{"formula": "Pb₂Hf₄C₃ (0001)", "sg": "P-3m1", "xc": "r2SCAN meta-GGA", "remark": "on (0001), next to Pb", "barrier to splitting gaseous H2 in r2SCAN [eV]": 1.62, "transition-state energy for splitting H2 in r2SCAN [eV]": 1.62, "energy of H2's fragments side by side in r2SCAN [eV]": 1.16}
{"formula": "W2Ge", "sg": "P4/nmm", "case": "(001) surface", "xc": "r2SCAN meta-GGA", "remark": "on (001), next to Ge", "barrier to splitting gaseous H2 in r2SCAN [eV]": 0.71, "transition-state energy for splitting H2 in r2SCAN [eV]": 0.71, "energy of H2's fragments side by side in r2SCAN [eV]": -0.19}
{"formula": "Ir₄Sc₅Si₁₀ (110)", "sg": "P4/mbm", "xc": "r2SCAN meta-GGA", "remark": "on (110), with the saddle 0.08 eV below the gas", "barrier to splitting gaseous H2 in r2SCAN [eV]": 0}
{"formula": "SnMg₂GeAs₄ (102)", "sg": "I-42m", "xc": "r2SCAN meta-GGA", "remark": "on (102), next to As and Sn", "barrier to splitting gaseous H2 in r2SCAN [eV]": 0.41, "barrier to splitting adsorbed H2 in r2SCAN [eV]": 0.51, "transition-state energy for splitting H2 in r2SCAN [eV]": 0.41, "energy of H2's fragments side by side in r2SCAN [eV]": -0.32}
{"formula": "alpha-AlF₃ (10-10)", "sg": "R-3c", "xc": "r2SCAN meta-GGA", "remark": "on (10−10), next to Al and F", "barrier to splitting gaseous H2 in r2SCAN [eV]": 1.52, "transition-state energy for splitting H2 in r2SCAN [eV]": 1.52}
{"formula": "InTaSe2", "sg": "P-6m2", "case": "(0001) surface", "xc": "r2SCAN meta-GGA", "remark": "on the In side of (0001), nearest to In", "barrier to splitting gaseous H2 in r2SCAN [eV]": 1.38, "transition-state energy for splitting H2 in r2SCAN [eV]": 1.38, "energy of H2's fragments side by side in r2SCAN [eV]": 1.11}
{"formula": "TiNiH3", "sg": "Cmcm", "case": "(010) surface", "xc": "r2SCAN meta-GGA", "remark": "on (010), nearest to Ni and Ti", "barrier to splitting gaseous H2 in r2SCAN [eV]": 0.66, "barrier to splitting adsorbed H2 in r2SCAN [eV]": 0.90, "transition-state energy for splitting H2 in r2SCAN [eV]": 0.66}
{"formula": "HgSe₆S₂ (110)", "sg": "C2", "xc": "r2SCAN meta-GGA", "remark": "on the HgS side of (110), next to Hg and S", "barrier to splitting gaseous H2 in r2SCAN [eV]": 0.81, "transition-state energy for splitting H2 in r2SCAN [eV]": 0.81, "energy of H2's fragments side by side in r2SCAN [eV]": -0.02}
{"formula": "SnTiO₄ (11-1)", "sg": "P2/c", "xc": "r2SCAN meta-GGA", "remark": "on (11−1), with the saddle 0.08 eV below the gas", "barrier to splitting gaseous H2 in r2SCAN [eV]": 0}
{"formula": "Bi₃NiLa₄S (01-18)", "sg": "R3m", "xc": "r2SCAN meta-GGA", "remark": "on the Ni side of (01−18)", "barrier to splitting gaseous H2 in r2SCAN [eV]": 0}
{"formula": "Pd₅Mg₄Sb₄ (0001)", "sg": "R3m", "xc": "r2SCAN meta-GGA", "remark": "on the Mg side of (0001), nearest to Pd", "barrier to splitting gaseous H2 in r2SCAN [eV]": 0.27, "energy of H2's fragments side by side in r2SCAN [eV]": -0.02, "transition-state energy for splitting H2 in r2SCAN [eV]": 0.27}
{"formula": "V₄Al₂O₉ (0001)", "sg": "P-3c1", "xc": "r2SCAN meta-GGA", "remark": "on (0001), next to V", "barrier to splitting gaseous H2 in r2SCAN [eV]": 0.35, "transition-state energy for splitting H2 in r2SCAN [eV]": 0.35, "energy of H2's fragments side by side in r2SCAN [eV]": 0.31}
{"formula": "Bi₂HgTa₅ (001)", "sg": "P4/mmm", "xc": "r2SCAN meta-GGA", "remark": "on the Bi side of (001), next to Bi and Ta", "barrier to splitting gaseous H2 in r2SCAN [eV]": 1.49, "transition-state energy for splitting H2 in r2SCAN [eV]": 1.49}
{"formula": "Ti₈Hg₄Mg₈O₁₁ (0001)", "sg": "P-3m1", "xc": "r2SCAN meta-GGA", "remark": "on (0001), next to Hg", "barrier to splitting gaseous H2 in r2SCAN [eV]": 2.09, "transition-state energy for splitting H2 in r2SCAN [eV]": 2.09, "energy of H2's fragments side by side in r2SCAN [eV]": 1.65}
{"formula": "ZrHf₂InS₆ (0001)", "sg": "R-3", "xc": "r2SCAN meta-GGA", "remark": "on (0001), next to Hf, S and Zr", "barrier to splitting gaseous H2 in r2SCAN [eV]": 2.56, "transition-state energy for splitting H2 in r2SCAN [eV]": 2.56}
{"formula": "Ga₂Be₄Th₅Ge₂Si₃ (0001)", "sg": "P-6m2", "xc": "r2SCAN meta-GGA", "remark": "on (0001), next to Ga and Ge", "barrier to splitting gaseous H2 in r2SCAN [eV]": 1.45, "transition-state energy for splitting H2 in r2SCAN [eV]": 1.45}
{"formula": "MoGeSi (001)", "sg": "Cmcm", "xc": "r2SCAN meta-GGA", "remark": "on (001), with the saddle 0.36 eV below the gas", "barrier to splitting gaseous H2 in r2SCAN [eV]": 0}
{"formula": "Cd₂Ti₂B₃ (0001)", "sg": "P-3m1", "xc": "r2SCAN meta-GGA", "remark": "on (0001), nearest to Cd", "barrier to splitting gaseous H2 in r2SCAN [eV]": 1.62, "transition-state energy for splitting H2 in r2SCAN [eV]": 1.62}
{"formula": "PtTiCl6", "sg": "Fdd2", "case": "(110) surface", "xc": "r2SCAN meta-GGA", "remark": "on (110), nearest to Pt", "barrier to splitting gaseous H2 in r2SCAN [eV]": 0.97, "transition-state energy for splitting H2 in r2SCAN [eV]": 0.97}
{"formula": "PdCaAs (101)", "sg": "Pnma", "xc": "r2SCAN meta-GGA", "remark": "on (101), nearest to Pd", "barrier to splitting gaseous H2 in r2SCAN [eV]": 0.21}
{"formula": "La₃AsTe₃ (100)", "sg": "P2₁3", "xc": "r2SCAN meta-GGA", "remark": "on (100), next to As and La", "barrier to splitting gaseous H2 in r2SCAN [eV]": 0.36, "barrier to splitting adsorbed H2 in r2SCAN [eV]": 0.53, "transition-state energy for splitting H2 in r2SCAN [eV]": 0.36, "energy of H2's fragments side by side in r2SCAN [eV]": 0.25}
{"formula": "GaInRh₂ (110)", "sg": "Fm-3m", "xc": "r2SCAN meta-GGA", "remark": "on (110), with the saddle 0.50 eV below the gas", "barrier to splitting gaseous H2 in r2SCAN [eV]": 0}
{"formula": "Al₂IrLi (111)", "sg": "Fm-3m", "xc": "r2SCAN meta-GGA", "remark": "on (111), next to Al and Ir", "barrier to splitting gaseous H2 in r2SCAN [eV]": 0.47, "barrier to splitting adsorbed H2 in r2SCAN [eV]": 0.55, "transition-state energy for splitting H2 in r2SCAN [eV]": 0.47}
{"formula": "Zn₄Ir₂Ni₃GeSb (010)", "sg": "Cmmm", "xc": "r2SCAN meta-GGA", "remark": "on (010), nearest to Ge", "barrier to splitting gaseous H2 in r2SCAN [eV]": 0.94, "transition-state energy for splitting H2 in r2SCAN [eV]": 0.94}
{"formula": "TaBaO₃ (100)", "sg": "Pm-3m", "xc": "r2SCAN meta-GGA", "remark": "on (100), with the saddle 0.21 eV below the gas", "barrier to splitting gaseous H2 in r2SCAN [eV]": 0}
{"formula": "Mg6Cd2Ti4O7", "sg": "P-3m1", "case": "(0001) surface", "xc": "r2SCAN meta-GGA", "remark": "on (0001), next to Cd", "barrier to splitting gaseous H2 in r2SCAN [eV]": 1.29, "transition-state energy for splitting H2 in r2SCAN [eV]": 1.29, "energy of H2's fragments side by side in r2SCAN [eV]": 0.29}
{"formula": "layered perovskite Sr2RuO4", "sg": "I4/mmm", "case": "(001) surface", "xc": "r2SCAN meta-GGA", "remark": "on (001), next to O and Sr", "barrier to splitting gaseous H2 in r2SCAN [eV]": 0.1, "barrier to splitting adsorbed H2 in r2SCAN [eV]": 0.27, "transition-state energy for splitting H2 in r2SCAN [eV]": 0.10, "energy of H2's fragments side by side in r2SCAN [eV]": 0.08}
{"formula": "CoFeSi₂ (211)", "sg": "Fm-3m", "xc": "r2SCAN meta-GGA", "remark": "on (211), with the saddle 0.30 eV below the gas", "barrier to splitting gaseous H2 in r2SCAN [eV]": 0}
{"formula": "half-Heusler AgMgSb (100)", "xc": "r2SCAN meta-GGA", "remark": "on (100), nearest to Mg and Sb", "barrier to splitting gaseous H2 in r2SCAN [eV]": 0.81, "transition-state energy for splitting H2 in r2SCAN [eV]": 0.81}
{"formula": "BaMnO2", "sg": "P3121", "case": "(0001) surface", "xc": "r2SCAN meta-GGA", "remark": "on (0001), next to Ba and O", "barrier to splitting gaseous H2 in r2SCAN [eV]": 0.22, "transition-state energy for splitting H2 in r2SCAN [eV]": 0.22}
{"formula": "Co₄GeP₃ (100)", "sg": "P2₁/m", "xc": "r2SCAN meta-GGA", "remark": "on (100), nearest to Co", "barrier to splitting gaseous H2 in r2SCAN [eV]": 0.06}
{"formula": "Hf5Hg3N3", "sg": "P63mc", "case": "(0001) surface", "xc": "r2SCAN meta-GGA", "remark": "on the first side of (0001), next to Hg", "barrier to splitting gaseous H2 in r2SCAN [eV]": 1.18, "energy of H2's fragments side by side in r2SCAN [eV]": 0.53, "transition-state energy for splitting H2 in r2SCAN [eV]": 1.18}